{"compound": "gas-phase dissociative ionization e⁻ + GaMe2(NEtMe) → GaMe(NEtMe) + CH3⁺ + 2 e⁻", "method": "r2SCAN-D4//ωB97X-D3(BJ)", "remark": "not checked against measurements", "thermochemical threshold energy at 0 K [eV]": 13.16}
{"compound": "gas-phase dissociative ionization e⁻ + ZnMeBr → ZnBr + CH3⁺ + 2 e⁻", "method": "r2SCAN-D4//ωB97X-D3(BJ)", "remark": "not checked against measurements", "thermochemical threshold energy at 0 K [eV]": 13.10}